Simulation summary

Within r2SCAN+rVV10, the ligand transfer F* + B(CH3)3 → CH3* + BF(CH3)2, which hands CH3 to a top Zn atom (originally bonded to 5 F) on (110) facet of ZnF₂ (1.65 nm² supercell) is found to have a zero-point energy correction to the activation barrier, relative to the adsorbed state of -0.04 eV, a zero-point correction to the apparent activation barrier, measured from the separated reactants of -0.03 eV, a ZPE correction to the adsorption energy before reaction of 0.01 eV and a zero-point energy correction to the reaction energy, from separated reactants to separated products of -0.02 eV.